{"formula": "aluminum antimonide", "sg": "F4̄3m", "case": "intrinsic-type stacking fault on the (111) plane", "xc": "HSE06 on r2SCAN geometries", "planar fault energy [mJ/m²]": 27.4}